1. CoPt5Cu4 (P4/mmm), (101) face, 10.8 Å thick film: EAM (force field) (remark: doubtful: the cells may differ in a second way, such as a distortion that only some of them made, so their differences needn't come from the stated change) surface energy per unit area 2.6 J/m2
2. CaMgSbI (R-3m): rMS-RPBEl directionally averaged hole effective mass (harmonic mean) 0.443 mₑ
3. corundum-type Ga2O3, substitutional Cr impurity at the Ga site, 1/16 substitution: DFT-PBEsol calculated occupied-unoccupied gap 1.044 eV
4. ZrPbO4 (C2/c): DFT (LDA) calculated maximum gap around the Fermi energy 1.673 eV, calculated occupied-unoccupied gap 1.673 eV
5. V12Al3Sn (Pmmm), neutral Al vacancy (site 1 of 2), supercell size: 32 atoms: r2SCAN+SOC density of electronic states g(E) within roughly 0.4 eV on either side of the Fermi level 1.217 states/eV per atom
6. SrW4O12 (Im-3m), neutral interstitial C, supercell size: 34 atoms: DFT-r2SCAN (remark: doubtful: the cell's symmetry or starting geometry may have kept it from a lower structure) largest host-atom relaxation distance 0.011 angstrom
7. TbNi2Ge2 (I4/mmm), (100) face, 4.0 Å thick film: DFT-HSE06 density of electronic states g(E) within roughly 0.2 eV on either side of the Fermi level 0.448 states/eV per atom, degree of spin polarisation around E_F -11.40 %, largest on-site spin moment 6.035 Bohr magnetons
8. SrCF (C2/m), (010) surface, 8.1 Å film: DFT (LDA) surface energy per unit area 0.9 J/m2